We ran PET-OMat-S (machine-learned potential) on SrAuBiSe3 (P21/m, monoclinic) and found that its enthalpy of formation is -0.80 eV/atom.

We ran AM05 on MgCdCoAs2O8 (P1) (+1.6% biaxial strain in the (001) plane, other dimensions held) and found that its magnetic moment is 0.23 μB/atom.

When CaPt2As (I-42d) (on the lattice of BaPt2As) is calculated with BEEF-vdW, the near-Fermi-level density of states (DOS, window half-width ≈ 0.2 eV) is 0.386 states/eV per atom.

We ran optB88-vdW on hexagonal Li3Sb (P63/mmc) (+1.2% biaxial strain in the (0001) plane) and found that its calculated bandgap is 0.67 eV. Experiment gives Li3Sb (hexagonal, P63/mmc) a band gap of 1.0 eV (n-type photocathode).

When BiTe (Fm-3m, cubic) is calculated with r2SCAN+D3(BJ), the near-Fermi-level density of states (DOS, window half-width ≈ 0.4 eV) is 0.756 states/eV per atom.

When Eu3MgPt4 (P4/mmm, tetragonal) is calculated with PBEsol, the cell volume per atom is 20.2 Å3/atom.

We ran mBJ on theta-Al2O3 and found that its m_e* is 0.43 m0.

When Cs2AlGaC4O12 (P-1, triclinic) is calculated with PBEsol, the enthalpy of formation is -1.87 eV/atom.

We ran r2SCAN on Mn2MoN (R3m) (-1% biaxial strain in the (11-20) plane) (remark: doubtful) and found that its strain energy is 2.142 meV per atom and its average of the two in-plane principal stresses (tension taken as positive) is -2.776 GPa.

We ran HSE06 on Ga3PAsSb (P3m1) (P3m1 order with 25% unlike pairs) (remark: doubtful: it includes the strain energy of another functional's geometry) and found that its energy relative to the P3m1 ordering with 33% unlike pairs is 0.265 meV per atom.

We ran r2SCAN on Ag3P11 (Cm, monoclinic) and found that its length of lattice vector a is 13.03 Å, its unit-cell edge length b is 7.574 Å, its c-axis length is 6.625 Å, its mass density is 3.857 g/cc, its average nearest-neighbor distance ⟨d_NN⟩ is 2.252 Å and its β angle of the conventional unit cell is 118.9 degrees. In experiments on it, the density is 3.88 g/cm³ (monoclinic, X-ray density, X-ray diffraction).

When Li2HPS4 (P1, triclinic) is calculated with HSE06, the cell volume per atom is 19.1 Å3/atom.

We ran SevenNet-l3i5 (machine-learned potential) on YAl2GaN4 (Cmmm, orthorhombic) and found that its enthalpy of formation is -0.85 eV/atom.

We ran r2SCAN+D3(BJ) on C6H4S4 (P21/c, monoclinic) (at 3 GPa) and found that its length of lattice vector a is 13.09 Å, its unit-cell edge length b is 3.645 Å, its c-axis length is 17.29 Å, its mass density is 2.064 g/cc, its average nearest-neighbor distance ⟨d_NN⟩ is 1.303 Å and its distance from carbon to the closest atom in its first coordination shell is 1.077 Å.

We ran optB88-vdW on wolframite-type InVO4 and found that its harmonic average of the effective mass of holes over crystal directions is 1.176 m0.

We ran PBEsol on Ni3O (P6322) and found that its cell volume per atom is 9.9 Å3/atom.